Computed values

Nb4Rh4BiSb3 [P-43m] was studied in PBEsol, where its V/N equals 19.6 Å³ per atom.
Within LDA, SrCa3Au4As4 [C2/m] is found to have a calculated VBM–CBM gap of 0.00 eV.